{"compound": "Sr3Co2O6", "space_group": "C2/c", "method": "r²SCAN+U", "mean atomic volume [A^3/atom]": 12.6}
{"compound": "monoclinic Ca2Zn5Ge", "space_group": "P21/m", "method": "r²SCAN+rVV10", "E_f [eV/atom]": -0.34}
{"compound": "Mo3Zn2N", "space_group": "P4132", "system": "interstitial F", "method": "r²SCAN", "F binding energy (one added atom) [eV]": 0.30, "change in cell volume induced by one extra fluorine atom [Å3]": 12.0, "change in total magnetic moment of the cell on adding one F atom [μB]": 0.00}
{"compound": "orthorhombic NiGaAlO4", "space_group": "Imma", "method": "r²SCAN", "E_f [eV/atom]": -2.30}
{"compound": "tetragonal CaZn7Sn8As16", "space_group": "I-4", "method": "r²SCAN", "theoretical density [g/cm3]": 5.27, "energy above the lowest-energy combination of other phases [meV per atom]": 40, "crystal binding energy relative to isolated atoms [eV/atom]": 2.92}
{"compound": "rhombohedral KGdTe2", "space_group": "R-3m", "method": "r²SCAN+rVV10", "E_f [eV/atom]": -1.64}
{"compound": "trigonal Hf3Se5", "space_group": "P31m", "method": "r²SCAN+rVV10", "theoretical density [g/cm3]": 7.12, "energy above the lowest-energy combination of other phases [meV per atom]": 271, "crystal binding energy relative to isolated atoms [eV/atom]": 5.43, "electronic DOS g(E_F) [per eV per atom]": 0.44}
{"compound": "Nd3TiSb5", "space_group": "P63/mcm", "method": "r²SCAN", "remark": "4f moments left out", "magnetization M [Bohr magnetons per atom]": 0.00}